| formula | system | theory | remark | result |
|---|---|---|---|---|
| gaseous Ru(CO)3(NH3) | name: amminetricarbonylruthenium | ωB97M-V//ωB97X-D3(BJ) | not checked against measurements; unsure, as CCSD(T) disagrees | AIE 6.46 eV |
| gaseous TiH(iPr)3 | name: hydridotriisopropyltitanium | B2GP-PLYP-D3(BJ)//ωB97X-D3(BJ) | not checked against measurements | adiabatic ionization energy (rearranged cation) 5.75 eV; VEA 0.12 eV; electron affinity (adiabatic) 0.69 eV; vertical detachment energy of the anion 0.92 eV |
| gaseous Si(allyl)(OMe)3 | name: (allyl)trimethoxysilane | B2GP-PLYP-D3(BJ)//ωB97X-D3(BJ) | not checked against measurements | AIE 8.25 eV |
| gaseous GaMe2(thf) | name: dimethyl(tetrahydrofuran)gallium | ωB97M-V//ωB97X-D3(BJ) | not checked against measurements | AIE 4.58 eV |
| gaseous Ta(CH2SiMe3)Cl4 | name: tetrachloro(trimethylsilylmethyl)tantalum | ωB97M-V//ωB97X-D3(BJ) | not checked against measurements; the ion is at best metastable | AIE 9.12 eV |
| gaseous MoCl4(NMe2) | name: tetrachloro(dimethylamido)molybdenum | r²SCAN-D4//ωB97X-D3(BJ) | not checked against measurements; the ion is at best metastable | AIE 8.03 eV |
| gaseous AlCl2(hmds) | name: (bis(trimethylsilyl)amido)dichloroaluminium | B2GP-PLYP-D3(BJ)//ωB97X-D3(BJ) | not checked against measurements | AIE 8.54 eV; electron affinity (adiabatic) 0.82 eV; vertical detachment energy of the anion 2.26 eV |
| gaseous Zr(NMe2)2(O2CH) | name: bis(dimethylamido)(formato)zirconium | ωB97M-V//ωB97X-D3(BJ) | not checked against measurements | AIE 5.20 eV |
| gaseous TiCl3(dmp) | name: trichloro(3-dimethylaminopropyl)titanium | PBE0-D3(BJ)//ωB97X-D3(BJ) | not checked against measurements; the ion is at best metastable | AIE 7.92 eV |
| gaseous SbCl2(OiPr) | name: dichloro(isopropoxo)antimony | PBE0-D3(BJ)//ωB97X-D3(BJ) | not checked against measurements; the ion is at best metastable | AIE 9.35 eV |
| gaseous GeCl2(NMe2) | name: dichloro(dimethylamido)germanium | ωB97M-V//ωB97X-D3(BJ) | not checked against measurements; the ion is at best metastable | AIE 7.37 eV |